Simulation summary

crystal & system & theory & remark & result \\
\hline
Cu(111) with adsorbed SiI2 & - & rev-vdW-DF2 & this method missed its lab check; some starts fell apart, so it may be short-lived & adsorption energy E_ads (negative = bound) -2.28 eV; formation energy (gas-phase references: HI, SiH4, H2) -2.36 eV \\
gas-phase reaction ZrCl3(NEtMe) → ZrHCl3 + MeN=CHMe & - & transition-state theory on ωB97M-V//PBE0-D3(BJ) & not checked against measurements; the saddle lies below the separated products & log10 k∞ (s⁻¹) at 200 °C -5.8; log10 k∞ (s⁻¹) at 300 °C -2.5; log10 k∞ (s⁻¹) at 400 °C -0.1 \\
gas-phase electron–CrO2(NH2)2 collision process yielding the CrO(NH2)2⁺ fragment ion, a neutral O atom and 2 free electrons & - & CCSD(T)//ωB97X-D3(BJ) & not checked against measurements; some of this molecule's thresholds have a large triples correction; a structure keeps a stray imaginary mode; spin-contaminated & thermodynamic threshold energy at 0 K 13.22 eV \\
GaN (10-10) surface, bare before adsorption, with 18.3 × 10¹⁴ F atoms/cm² adsorbed & 0.99 nm² slab cell & r2SCAN+rVV10 & a rebuilt layer, which a real surface needn't reach & vacuum-referenced VBM of the slab's upper half -7.94 eV; LUMO level of the upper half of the slab relative to vacuum -5.29 eV \\
free-standing ZrO2 slab (parent phase: monoclinic P21/c, orientation: (100), cation layers: 6) & bare 2×1 slab & HSE06 on r2SCAN+rVV10 geometries & not checked against measurements; the k-mesh can miss a band edge & mean ionization potential (IP) of the top and bottom surfaces 8.25 eV; electron affinity averaged over both surfaces 3.26 eV; calculated energy band gap (counting any surface states) 4.99 eV \\
a-In–Ga–Zn–O with cation ratio In:Ga:Zn = 4:1:1 & O atom (bonded to 2 In, 1 Ga and 1 Zn; 2.67 Å from the defect) at an O vacancy holding two H (charge +2; as one H on metal and a hydroxyl; the missing O was bonded to 2 In, 1 Ga and 1 Zn; nearest metals In at 1.6 Å, Ga at 2.4 Å, In at 2.5 Å, Zn at 2.8 Å and In at 3.7 Å) & r2SCAN & not checked against measurements; a learned potential made the glass; without the cell's charged background, about 0.2 eV higher per unit of positive charge; with the core hole its sign may differ & initial-state ΔBE(O 1s) vs. the O mean in the defect-free film 0.58 eV; change in the atom's initial-state O 1s binding energy on introducing the defect 0.02 eV \\
amorphous WO3 with 4.1 OH per nm² (a model of tungsten's native oxide), carrying the product of Mo(CO)6 → Mo(CO)5* + CO & reaction Mo(CO)5* + H2 → Mo(CO)5(H2) (which leaves the surface), at a gas pressure of 10 Pa, in a 1.46 nm² simulation cell & transition-state theory on optB88-vdW//r2SCAN+rVV10 & not checked against measurements; one patch of a glass that a learned potential made; the precursor's own reaction is doubtful & log10 of the net rate per site in s⁻¹ at 150 °C, for this reaction in the absence of competing ones -2.4; log10 of the net rate per site in s⁻¹ at 250 °C, for this reaction in the absence of competing ones -1.2; log10 of the net rate per site in s⁻¹ at 350 °C, for this reaction in the absence of competing ones -0.4; log10 of the net rate per site in s⁻¹ at 450 °C, for this reaction in the absence of competing ones 0.2 \\
the gas-phase reaction Ga(iPr-amd)3 + H2O → Ga(OH)(iPr-amd)2 + HiPr-amd & iPr-amd: N,N'-diisopropylacetamidinato & r2SCAN-D4//PBE0-D3(BJ) & not checked against measurements & ΔH_298K for the reaction -5.2 kJ/mol \\
amorphous Ga-Zn oxide (Ga:Zn = 2:1) & O atom (bonded to 1 Ga and 3 Zn at 1.86 to 2.09 Å), defect-free, quenched sample 1 & r2SCAN with semicore states & such values missed their lab check; a learned potential made the glass & ¹⁷O quadrupolar coupling constant C_Q 2.33 MHz \\
Zn(Me-amd) adsorbed on Ru(0001) & Me-amd: N,N'-dimethylacetamidinate & RPBE//rev-vdW-DF2 & the same calculation in rev-vdW-DF2 missed its lab check; some starts fell apart, so it may be short-lived & formation energy referenced to solid Zn and gas-phase CH4, NH3 and H2 4.82 eV \\
the reactant complex of the gas-phase protolysis MoOF4 + N2H4 → MoO(NH2NH)F3 + HF & singlet & r2SCAN-D4//ωB97X-D3(BJ) & not checked against measurements & H_rel (298 K, separated reactants as zero) -98.5 kJ/mol \\
w-LiI with a 180° domain wall on (21-30) & IDB* inversion domain boundary, kinks every 2½ unit cells, wall step by motion of these kinks & LDA on r2SCAN+rVV10 geometries & not checked against measurements & EDW 33.6 mJ/m²; domain-wall migration barrier per unit area 23.3 mJ/m² \\
amorphous HfO2 surface at a coverage of 6.7 OH per nm² & O atom (bonded to C, and to Hf of the surface) of intact adsorbed benzaldehyde, surface coverage 0.84 nm⁻² & r2SCAN ΔSCF on r2SCAN+rVV10 geometries & its lab check passed, but had no case like this; one small patch, and a learned potential made the glass & O 1s XPS binding energy referred to the vacuum level of the surface before adsorption and calibrated to a single measured peak 537.11 eV; O 1s core-level shift with respect to the substrate line 2.76 eV; initial-state contribution to the substrate-referenced oxygen 1s binding-energy shift 2.14 eV; O 1s XPS shift due to final-state effects, measured from the substrate's own peak 0.62 eV \\
SiHF3 on the mixed silicon/titanium-terminated Ti5Si3 (0001) surface & - & RPBE//rev-vdW-DF2 & the same calculation in rev-vdW-DF2 missed its lab check; the program warned about an electronic state & adsorption energy E_ads (negative = bound) -1.04 eV; formation energy (gas-phase references: HF, SiH4, H2) -4.56 eV \\
NH3* + F* -> NH2* + HF* step on the Ru/Si-terminated CsCl-type RuSi(110) slab & - & rev-vdW-DF2 & - & breaking N-H bond distance at the TS 1.83 Å; TS H···F distance (bond formation) 0.96 Å; transition-state imaginary-mode wavenumber with immobile slab atoms, sign dropped 98 cm^-1; q_ads(TS), net Bader charge -0.75 e; ZPE(TS) − ZPE(reactant state) -0.08 eV \\
the aqueous equilibrium [Co(CH2N5)(H2O)5]⁺ + CH2N5⁻ ⇌ [Co(CH2N5)2(H2O)4] + H2O & ligand, in any protonation state: 5-aminotetrazolate & ωB97M-V/SMD//B3LYP-D4 with 12 explicit outer waters & this method missed its lab check; the method's mean absolute error on like measurements is 1.8 log units & binding constant expressed as log10 K at 25 °C 0.2; ΔrG° at 25 °C -0.9 kJ/mol \\
Mn segregated to the coincidence interface between Ru(0001) and O-terminated alpha-quartz SiO2(0001) & most energetically favourable site, 1 impurity atom per 0.82 nm², cell matching 13:4, misorientation 13.9°, strain on SiO2 -0.9%/-0.9% & r2SCAN & an idealized interface, with no sites tried inside the SiO2 & minimum Mn-O distance from the solute 1.83 Å; atoms-in-molecules (AIM) charge of the Mn solute atom 1.57 e; Hirshfeld magnetic moment on the Mn solute atom 3.33 Bohr magnetons; Mn solute Voronoi volume 11.1 Å³ \\
bond scission of adsorbed SiF(CH3)3 that gives Si(CH3)3* and F* on tungsten (110) & - & rev-vdW-DF2 & - & breaking Si-F bond distance at the TS 1.78 Å; transition-state imaginary-mode wavenumber with immobile slab atoms, sign dropped 131 cm^-1; q_ads(TS), net Bader charge -0.32 e; ZPE(TS) − ZPE(reactant state) -0.05 eV \\
clean TiN (100) facet & reaction Hf(NMe2)4 → C8H23HfN4* + H* (by C-H scission, on the surface's metal atoms; Hf(NMe2)4 = tetrakis(dimethylamido)hafnium) at a full inhibitor layer of butylphosphonic acid (bound by BuPO3H2 → PC4H10O3* + ½ H2; 5.6 per nm²), at a gas pressure of 10 Pa, in a 1.78 nm² simulation cell & transition-state theory on rev-vdW-DF2//r2SCAN+rVV10 & not checked against measurements; a surface atom is drawn up, over an unknown barrier; from a constrained structure, not a true saddle; its electronic state is in doubt; with estimated vibrations & log10(k/s⁻¹) from the adsorbed state at 250 °C -85.4 \\
the reaction cyclo[C(CH2CH3)(SiCl)CHCHCHCH]* → (EtCp)* + SiCl* on Si-terminated NiSi2(111) & - & harmonic transition-state theory on RPBE//rev-vdW-DF2 & no saddle, as the path falls straight to the products & log10 k_fwd (s⁻¹) at 200 °C 11.3; log10 k_fwd (s⁻¹) at 300 °C 11.8; log10 k_fwd (s⁻¹) at 400 °C 12.1; log10 of the reverse rate constant in s⁻¹ at 300 °C, per site at unit coverages 9.5 \\
methylated amorphous SiO2 (a model of SiOCH), with 2.8 Si-CH3 and 1.4 OH per nm² & reaction O-H* + SiMe2(NMe2)2 → O-SiMe2(NMe2)* + HNMe2 (SiMe2(NMe2)2 = bis(dimethylamino)dimethylsilane), 1.45 nm² cell & r2SCAN+rVV10 & one patch of a glass that a learned potential made; the slab may have a lower form & atoms-in-molecules (AIM) charge of the reacting O atom at the transition state -1.61 e; atoms-in-molecules (AIM) charge of the reacting H atom at the transition state 0.49 e; atoms-in-molecules (AIM) charge of the reacting Si atom at the transition state 3.05 e; atoms-in-molecules (AIM) charge of the reacting N atom at the transition state -1.32 e \\
bixbyite In2O3 & Ca interstitial defect, at the lowest point of the migration energy curve & r2SCAN & not checked against measurements & V_rel (q = +2, EF = VBM) 16.2 Å³; relaxation volume ΔV_rel of the +2 charge state, Fermi energy at the conduction band edge 27.0 Å³ \\
gas-phase reaction Ti(OMe)4(NHMe2) → Ti(OMe)4 + HNMe2 & - & a collision-limit estimate on ωB97M(2)//PBE0-D3(BJ) & not checked against measurements & upper-limit estimate of log10(k∞ / s⁻¹) at T = 200 °C 12.0 \\
P(OH)⁻ formation by electron attachment to gas-phase PH(OH) with loss of a neutral hydrogen atom & - & PBE0-D3(BJ)//ωB97X-D3(BJ) & not checked against measurements & thermodynamic threshold energy at 0 K 2.50 eV \\
amorphous indium zinc oxide with an atomic In:Zn ratio of 1:1 & Zn atom (bonded to 4 O; 2.13 Å from the defect) at an O vacancy holding one H (charge -1; as H on metal; the missing O was bonded to 2 In and 1 Zn; nearest metals In at 1.9 Å, Zn at 2.1 Å, In at 2.2 Å, In at 3.2 Å and Zn at 3.6 Å) & r2SCAN & such values missed their lab check; a learned potential made the glass; the structure isn't a minimum in HSE06; it may ionize in a larger cell; metals trap two of the electrons, and in HSE06 such forms are almost never as stable as charge +1 & ⁶⁷Zn quadrupole coupling C_Q (eQV_zz/h) 17.2 MHz; electric field gradient asymmetry parameter 0.81 \\
the gas-phase dissociation n-C3F7OCF=CF2 → CF3CF2CFOCFCF2 + F & parent molecule: perfluoro(propyl vinyl ether) & ωB97M-V//ωB97X-D3(BJ) & not checked against measurements & energy required to break the bond at T = 0 K 5.19 eV \\
gaseous Pd(CO)3⁻ & doublet, anion of: tricarbonylpalladium & ωB97X-D3(BJ) & - & Pd Hirshfeld charge 0.23 e; net charge on each carbonyl ligand from Hirshfeld population analysis -0.41 e; Hirshfeld spin population ρ_spin(Pd) 0.12; spin population per CO ligand (Hirshfeld) 0.29 \\
H interstitial near the amorphous SiO2/amorphous InGaZnO4 interface & z = 4.1 Å into a-SiO2 (z = 0 at interface 2), nearest bonded atoms 1 O at q = +1 and 1 Si at q = -1 & HSE06 & one site in one model; a metastable level; not converged with the cell's size; this method missed its lab check; includes rebonding & ΔQ (0/-1) 16.2 amu^½ Å \\
gas-phase dissociative electron attachment e⁻ + Ga(NEtMe)2 → Ga(NEtMe) + NEtMe⁻ & - & PBE0-D3(BJ)//ωB97X-D3(BJ) & not checked against measurements & thermodynamic threshold energy at 0 K 0.48 eV \\
polar o-ZrO2 with 3.12% of the cations replaced by Mg and 1.56% of the O sites left vacant as compensation & +2% biaxial strain relative to the polar phase's (001) plane, lowest-energy orientation for this phase, one Zr31MgO63 SQS cell & r2SCAN+rVV10 & - & volume/cation 34.63 Å³; average in-plane normal stress, (σ1 + σ2)/2, tension positive 5.6 GPa \\
gas-phase reaction GeCl2(NH2)2 → GeCl2(NH2) + NH2 & - & ωB97M-V//PBE0-D3(BJ) & not checked against measurements & ΔH_diss(298 K) of the bond 354.5 kJ/mol; ΔrG (298 K, 1 bar) 304 kJ/mol; ΔrG (500 K, 1 bar) 270 kJ/mol; ΔrG (700 K, 1 bar) 236 kJ/mol \\
clean (110)-oriented RuAl surface & surface Ru atom (bonded to 6 Al and 4 Ru, and to Si of the adsorbate; 0.1 Å above the adsorbate-free surface's top heavy atom; one of 2 alike) beside reacted SiCl2 (split into ClSi (on Al and Ru) and Cl (on Al and Ru)), surface coverage 1.00 nm⁻² & r2SCAN+rVV10 & other products may be lower & minimum bond distance r_min(Ru–Al) 2.56 Å; longest Ru–Al bond 2.63 Å; lower end of the Ru–Ru bond-length range 2.88 Å; longest Ru–Ru bond length 3.10 Å; surface–adsorbate Ru–Si bond length 2.26 Å \\